HSE run on Cu2CdSiSe4 (space group Pmn21) finished: calculated E_g (direct) = 1.57 eV
HSE run on orthorhombic CdAsP (space group #24) finished: calculated E_g (direct) = 1.79 eV, calculated energy gap including spin-orbit interaction = 1.17 eV
HSE run on rhombohedral TiCdBi2O6 (space group #146) finished: calculated E_g (direct) = 4.03 eV, calculated energy gap including spin-orbit interaction = 3.41 eV
HSE run on orthorhombic ZrAs4O12 (space group #60) finished: calculated E_g (direct) = 5.09 eV
HSE run on orthorhombic SrGeSe2 (space group #26) finished: calculated E_g (direct) = 1.22 eV, calculated energy gap including spin-orbit interaction = 1.10 eV
HSE run on triclinic Nb2Li8O9 (space group #2) finished: calculated E_g (direct) = 4.96 eV, calculated energy gap including spin-orbit interaction = 4.94 eV
HSE run on monoclinic CrBF5 (space group #15) finished: calculated E_g (direct) = 4.26 eV
r²SCAN run on orthorhombic MgDyRbSe3 (space group #63) (remark: 4f levels left out) finished: calculated E_g (direct) = 2.96 eV
HSE run on monoclinic Cd3Se2S (space group #9) finished: calculated E_g (direct) = 1.69 eV, calculated energy gap including spin-orbit interaction = 1.59 eV
HSE run on monoclinic SiSe2 (space group #14) finished: calculated E_g (direct) = 3.25 eV, calculated energy gap including spin-orbit interaction = 3.24 eV [experiment: SiSe2 (phase not stated): band gap 2.4 eV]
HSE run on Li2ZrS3 (space group C2/m) finished: calculated E_g (direct) = 2.31 eV
r²SCAN run on bixbyite-type Fe2O3 finished: calculated E_g (direct) = 1.16 eV [experiment: Fe2O3 (corundum, R-3c): smallest direct gap 2.58 eV (photoelectrochemical spectral response)]
r2SCAN+rVV10 run on AgBSe2 (space group Cc) finished: calculated E_g (direct) = 2.01 eV
HSE run on FeNdO3 perovskite (remark: 4f levels left out) finished: calculated E_g (direct) = 3.63 eV [experiment: optical gap 2.06 eV (orthorhombic)]
HSE run on tetragonal SnBeCu2S4 (space group #121) finished: calculated E_g (direct) = 1.17 eV, calculated energy gap including spin-orbit interaction = 1.17 eV
HSE run on half-Heusler RuNbSb finished: calculated E_g (direct) = 2.33 eV
HSE run on monoclinic GaCuTeS (space group #9) finished: calculated E_g (direct) = 1.62 eV
HSE run on Mg3Al2Si3O12 (space group Ia-3d) finished: calculated E_g (direct) = 7.11 eV [experiment: band gap 8.7 eV (pyrope, 300 K, normal-incidence specular reflectance)]
HSE run on TlYTe4 (space group P4/nbm) finished: calculated E_g (direct) = 1.61 eV
HSE run on AgC2N3 (space group P3121) finished: calculated E_g (direct) = 4.52 eV, calculated energy gap including spin-orbit interaction = 4.36 eV
HSE run on monoclinic MgCu2SiSe2S2 (space group #5) finished: calculated E_g (direct) = 2.48 eV, calculated energy gap including spin-orbit interaction = 2.45 eV, D_calc = 4.07 g/cm^3, decomposition energy (negative if stable) = 8 meV/atom
HSE run on triclinic Ge4SeS3 (space group #2) finished: calculated E_g (direct) = 1.63 eV, calculated energy gap including spin-orbit interaction = 1.62 eV
HSE run on monoclinic Bi7Cs3Se12 (space group #8) finished: calculated E_g (direct) = 1.14 eV
HSE run on Si3TeS2 (space group P3m1) finished: calculated E_g (direct) = 0.19 eV
HSE run on cubic Mg4Te3S (space group #215) finished: calculated E_g (direct) = 2.87 eV
HSE run on monoclinic Ga2Ag2TeSe3 (space group #5) finished: calculated E_g (direct) = 1.37 eV
HSE run on monoclinic Al2TeSe2 (space group #9) finished: calculated E_g (direct) = 1.94 eV
HSE run on tetragonal AlCd2CuSe4 (space group #121) finished: calculated E_g (direct) = 1.81 eV
HSE run on GdTaO4 (space group P2/c) finished: calculated E_g (direct) = 6.08 eV, calculated energy gap including spin-orbit interaction = 5.63 eV
HSE run on orthorhombic Nb2Pb2O7 (space group #36) finished: calculated E_g (direct) = 4.05 eV, calculated energy gap including spin-orbit interaction = 3.75 eV, D_calc = 7.49 g/cm^3, decomposition energy (negative if stable) = 16 meV/atom
vdW-DF-cx run on hexagonal GeS2 (space group #186) finished: calculated E_g (direct) = 0.79 eV
HSE run on Ba3Hf2Se7 (space group I4/mmm) finished: calculated E_g (direct) = 1.38 eV, calculated energy gap including spin-orbit interaction = 0.98 eV